Li2CaSiS4 (I-42m) by DFT-HSE06 -> computed minimum direct band gap 3.70 eV
CuCr2O4 (P21/c) by PBE+U -> E_f -1.9 eV atom⁻¹ [expt.: CuCr2O4 (I41/amd): formation enthalpy = -1293 kJ/mol (298 K)]
CsCuSe (P63/mmc) by DFT-HSE06 -> computed minimum direct band gap 1.47 eV
Li5Au2Ge2 (P-3m1) by DFT-r2SCAN -> density 6.98 g/cc, decomposition energy ΔEd (compound minus competing phases) 0 meV/atom, E_coh per atom 2.98 eV atom⁻¹, DOS(EF) 0.16 per eV per atom